Computed values

| Compound | System | Functional | Cleavage energy [J/m²] |
|---|---|---|---|
| HgI2-type zinc dichloride | 2D sheet, 2-layer stack | PBE+D3(BJ) | 0.2 |